Q: What does r²SCAN give for CuRu3Y2 [R-3m]?
A: The lattice constant a is 5.250 Å, the lattice constant c is 13.06 Å, the density is 8.699 g/cm³ and the mean distance to the nearest neighbour is 2.778 Å.

Q: What does GGA-PBEsol give for InPTeZn [R3m]?
A: The density is 5.311 g/cm³, the mean distance to the nearest neighbour is 2.455 Å, the lattice constant a is 4.209 Å, the lattice constant c is 20.72 Å and the mean distance from the Te site to its 4 nearest neighbours is 2.673 Å.

Task: estimate the PBEsol+U result for BaCrLi2O4 [I-42m] (FM configuration).
Answer: largest spin moment on one atom 1.539 μB

Task: estimate the PET-OMAD-S+D3(BJ) (machine-learned potential) result for tetragonal CHN [I4mm] (at a pressure of 1 GPa) (remark: without LO-TO splitting).
Answer: top optical phonon 3014 cm-1